{"compound": "rock-salt yttrium bismuthide (001) surface", "space_group": "Fm-3m", "system": "15.6-Å-thick slab", "method": "DFT-PBEsol", "surface energy [J/m^2]": 0.58}
{"compound": "AlCu (11-20) surface", "space_group": "R-3m", "system": "6.9-Å-thick slab", "method": "DFT-PBEsol", "surface energy [J/m^2]": 1.30}
{"compound": "fcc ruthenium (001) surface", "system": "9.4-Å-thick slab", "method": "DFT-PBEsol", "surface energy [J/m^2]": 3.50}
{"compound": "tetragonal silicon disulfide (110) surface", "space_group": "I-42d", "system": "8.0-Å-thick slab", "method": "PBEsol+D3(BJ)", "remark": "doubtful: it includes the strain energy of another functional's geometry", "surface energy [J/m^2]": 0.84}
{"compound": "GaAlNAs (11-20) surface", "space_group": "P3m1", "system": "5.3-Å-thick slab", "method": "DFT-PBE", "remark": "doubtful: it includes the strain energy of another functional's geometry", "surface energy [J/m^2]": 0.45}
{"compound": "ZrTiSi2", "space_group": "Pmn21", "system": "(100) surface, 5.6 Å film", "method": "PET-OMat-S (machine-learned potential)", "surface energy [J/m^2]": 1.78}
{"compound": "KCoMnAs2 (100) surface", "space_group": "I-4m2", "system": "3.8-Å-thick slab", "method": "PW91", "remark": "doubtful: it includes the strain energy of another functional's geometry", "surface energy [J/m^2]": 0.88}
{"compound": "Ni2Al5 (11-20) surface", "space_group": "R-3m", "system": "5.6-Å-thick slab", "method": "DFT (LDA)", "surface energy [J/m^2]": 1.54}
{"compound": "InBPAs (11-20) surface", "space_group": "P3m1", "system": "5.6-Å-thick slab", "method": "DFT-r2SCAN", "remark": "doubtful: it includes the strain energy of another functional's geometry", "surface energy [J/m^2]": 0.40}
{"compound": "rhodium metal (001) surface", "space_group": "Fm-3m", "system": "17.2-Å-thick slab", "method": "DFT-PBE", "surface energy [J/m^2]": 2.36}
{"compound": "FePtNi", "space_group": "P3m1", "system": "(11-20) surface, 5.3 Å film", "method": "PET-OMat-S (machine-learned potential)", "surface energy [J/m^2]": 2.17}
{"compound": "GaAl (010) surface", "space_group": "Cm", "system": "4.5-Å-thick slab", "method": "DFT-PBEsol", "surface energy [J/m^2]": 0.93}
{"compound": "zirconium titanate (100) surface", "space_group": "C2/m", "system": "12.2-Å-thick slab", "method": "DFT-PBE", "remark": "doubtful: it includes the strain energy of another functional's geometry", "surface energy [J/m^2]": 0.80}
{"compound": "MgCu2O3", "space_group": "Pmmn", "system": "(100) surface, 8.0 Å film", "method": "MACE-MPA-0 (machine-learned potential)", "surface energy [J/m^2]": 0.79}
{"compound": "RuIr (0001) surface", "space_group": "P-3m1", "system": "8.6-Å-thick slab", "method": "PET-MAD-S 1.6 (machine-learned potential)", "surface energy [J/m^2]": 2.28}
{"compound": "α-quartz GeO2", "space_group": "P3121", "system": "(0001) surface, 11.2 Å film", "method": "DFT (LDA)", "surface energy [J/m^2]": 1.13}